Simulation summary

When AlF adsorbed on Mo(321) is calculated with RPBE//rev-vdW-DF2 (remark: the same calculation in rev-vdW-DF2 missed its lab check on binding energies), the harmonic free energy of adsorption at 10 Pa (200 °C) is -1.62 eV, the harmonic free energy of adsorption at 10 Pa (300 °C) is -1.39 eV and the harmonic free energy of adsorption at 10 Pa (400 °C) is -1.16 eV. We ran optB88-vdW//rev-vdW-DF2 on Ni(dmap)2 adsorbed on Ni-terminated δ-Ni2Si(100) (axes b < a < c) (dmap: 1-dimethylamino-2-propoxide) (remark: the same calculation in rev-vdW-DF2 missed its lab check on binding energies) and found that its harmonic free energy of adsorption at 10 Pa (200 °C) is -1.34 eV, its harmonic free energy of adsorption at 10 Pa (300 °C) is -1.04 eV and its harmonic free energy of adsorption at 10 Pa (400 °C) is -0.74 eV. We ran rev-vdW-DF2 on Ir(MeCp)(chd) adsorbed on Ir(111) (chd: 1,3-cyclohexadiene) (remark: this method missed its lab check on binding energies) and found that its harmonic free energy of adsorption at 10 Pa (200 °C) is 0.22 eV, its harmonic free energy of adsorption at 10 Pa (300 °C) is 0.51 eV and its harmonic free energy of adsorption at 10 Pa (400 °C) is 0.80 eV. When CO adsorbed on Si-terminated PtSi(011) (axes b < a < c) is calculated with RPBE//rev-vdW-DF2 (remark: the same calculation in rev-vdW-DF2 missed its lab check on binding energies), the harmonic free energy of adsorption at 10 Pa (200 °C) is 0.77 eV, the harmonic free energy of adsorption at 10 Pa (300 °C) is 0.99 eV and the harmonic free energy of adsorption at 10 Pa (400 °C) is 1.21 eV. When IrF<sub>6</sub> on the silicon-terminated IrSi(011) surface, Miller index referred to axes b < a < c is calculated with rev-vdW-DF2 (remark: this method missed its lab check on binding energies), the harmonic free energy of adsorption at 10 Pa (200 °C) is -3.15 eV, the harmonic free energy of adsorption at 10 Pa (300 °C) is -2.91 eV and the harmonic free energy of adsorption at 10 Pa (400 °C) is -2.67 eV. We ran r2SCAN+rVV10//rev-vdW-DF2 on CH2CCH2 adsorbed on Mo/N-terminated β-Mo2N(001) (remark: the same calculation in rev-vdW-DF2 missed its lab check on binding energies) and found that its harmonic free energy of adsorption at 10 Pa (200 °C) is -1.92 eV, its harmonic free energy of adsorption at 10 Pa (300 °C) is -1.64 eV and its harmonic free energy of adsorption at 10 Pa (400 °C) is -1.37 eV. We ran r2SCAN+rVV10//rev-vdW-DF2 on surface-bound CH<sub>3</sub>F on silicon-terminated tetragonal MoSi<sub>2</sub>(112) (remark: the same calculation in rev-vdW-DF2 missed its lab check on binding energies) and found that its harmonic free energy of adsorption at 10 Pa (200 °C) is 0.72 eV, its harmonic free energy of adsorption at 10 Pa (300 °C) is 0.91 eV and its harmonic free energy of adsorption at 10 Pa (400 °C) is 1.10 eV. When CH<sub>3</sub>CH(CH<sub>3</sub>)NCCH<sub>2</sub> adspecies on the Si termination of CoSi<sub>2</sub>(111) is calculated with optB88-vdW//rev-vdW-DF2 (remark: the same calculation in rev-vdW-DF2 missed its lab check on binding energies), the harmonic free energy of adsorption at 10 Pa (200 °C) is -0.88 eV, the harmonic free energy of adsorption at 10 Pa (300 °C) is -0.57 eV and the harmonic free energy of adsorption at 10 Pa (400 °C) is -0.26 eV.